| Crystal | Symmetry | Case | Method | Remark | Maximum zone-center phonon frequency (no LO-TO splitting) [1/cm] |
|---|---|---|---|---|---|
| YAgSe2 | Pmm2 | - | DFT (PBEsol) | without LO-TO splitting | 215 |
| CMo$_{2}$ | P$\bar{3}$m1 | - | DFT (r2SCAN) | without LO-TO splitting | 600 |
| LaAu2Zn2 | I4/mmm | +1.5% uniaxial strain along [001] | DFT (PBEsol) | without LO-TO splitting | 163 |
| C$_{2}$NbW | Pmm2 | - | DFT (PBEsol) | without LO-TO splitting | 647 |